Calculated properties

Compound & Space group & System & Functional & Remark & Result \\
\hline
Ca$_3$Ge$_{0.381}$Sn$_{0.619}$O & Pm$\bar{3}$m & randomly mixed alloy & HSE06 & - & calculated bowing constant of the band gap 0.01 eV \\
cubic CaF$_2$ & - & Y$_{\mathrm{Ca}}$–Va$_{\mathrm{F}}$ complex & r2SCAN & at or just beyond a band edge in HSE06 & charge-state transition level (1-/2-) referenced to the VBM 8.39 eV \\
Lu2SiO5 & P21/c & Al on Si's site & r2SCAN with HSE06 band edges & further charges may be stable & unpaired-electron count n$_{unp}$ at a net charge of 0 1; unpaired-electron count n$_{unp}$ at a net charge of -1 0.00 \\
AlSc$_3$O$_6$(10$\bar{1}$1) surface & R$\bar{3}$ & outermost layer half a layer of Sc, subsurface O and ScO$_2$, from the bulk band edges & HSE06 & - & VBM depth below vacuum 7.36 eV \\
Ca3CuIrO6 & C2/c & neutral Cu vacancy, Cu-rich & r2SCAN & - & unrelaxed defect formation energy 1.89 eV; ΔM$_{net}$ 1 μ_B \\
Ga$_2$Mn$_5$B$_2$(001) surface & Cmce & outermost layer B, subsurface 2 Mn & r2SCAN & - & E$_{vac}$ − E$_F$ 4.38 eV \\
PbS(011) surface & Pnma & outermost layer S, subsurface Pb & r2SCAN+rVV10 & - & surface energy σ 0.44 J/m2 \\
CaAlO$_4$B(130) surface & Ccc2 & outermost layer O, subsurface O (out of 3 O), CaAl, AlO, O$_2$B, 2 O (out of 3 O), O and CaB & r2SCAN & - & height of occupied surface states above the valence-band maximum (VBM) 1.32 eV; isotropic surface stress f (tensile positive) -0.2 N/m \\
LaAsO4 & I41/a & interstitial H, in the growth that favours it most & r2SCAN with HSE06 band edges & - & defect formation energy at the valence band maximum (q = +1) -2.03 eV; defect formation energy at the valence band maximum (q = 0) 2.57 eV; defect formation energy at the valence band maximum (q = -1) 6.43 eV \\
GaIn$_2$Cu$_3$Se$_6$ & C2 & In$_{\mathrm{Cu}}$ defect, 2b site (0, 0.25, 0.5), under growth conditions most favorable to the defect & r2SCAN with HSE06 band edges & further charges may be stable & defect formation energy at the valence band maximum (q = +2) -0.44 eV; defect formation energy at the valence band maximum (q = +1) 0.48 eV; defect formation energy at the valence band maximum (q = 0) 1.43 eV \\
Ag$_3$LaP$_2$S$_8$ & C2/c & Va$_{\mathrm{S}}$ defect, 8f (0.13, 0.05, 0.02), growth conditions giving the lowest defect formation energy & r2SCAN with HSE06 band edges & further charges may be stable & defect formation enthalpy with the Fermi energy at midgap 0.82 eV \\
tetragonal MoMgSr$_2$O$_6$ & - & Va$_{\mathrm{Sr}}$ defect & r2SCAN with HSE06 band edges & further charges may be stable & zero-phonon line (ZPL) for electron capture at q = -1 2.48 eV; Franck–Condon shift for electron capture at charge -1 1.05 eV; average phonon energy ⟨ħω⟩ for electron trapping at a defect of charge -1 50 meV; lower bound to the Huang-Rhys S factor for electron capture at a centre in charge state -1 21.1; configuration-coordinate crossing-point barrier for electron capture by the -1 charge state 0.49 eV; luminescence band maximum for radiative capture of an electron by the defect with charge -1 1.43 eV \\
CuAsO$_4$ & C2/m & C$_{\mathrm{O}}$ defect, 4i Wyckoff site with reduced coordinates (0.44, 0, 0.14) & r2SCAN+rVV10 with HSE06 band edges & further charges may be stable & charge-state transition level (2+/1+) referenced to the VBM 1.15 eV; charge-state transition level (2+/1+) under the CBM 1.00 eV; charge-state transition level (1+/0) referenced to the VBM 1.80 eV; donor ionization energy (1+/0) 0.35 eV \\
NbLaBa$_2$O$_6$ & C2/m & Y$_{\mathrm{Ba}}$ defect & r2SCAN with HSE06 band edges & further charges may be stable & 300 K emission peak width (FWHM) for capture of a VBM hole by the 0 charge state 0.65 eV \\
Ca3AsCl3 & Pm-3m & interstitial As & r2SCAN+rVV10 with HSE06 band edges & - & unpaired-electron count n$_{unp}$ at a net charge of +1 0.00; unpaired-electron count n$_{unp}$ at a net charge of -1 0.00; unpaired-electron count n$_{unp}$ at a net charge of -2 1; unpaired-electron count n$_{unp}$ at a net charge of -3 0.00 \\
γ-BiB$_3$O$_6$ & - & Pb$_{\mathrm{Bi}}$ defect & r2SCAN with HSE06 band edges & - & PL FWHM (300 K, electron capture, initial charge 0) 0.58 eV \\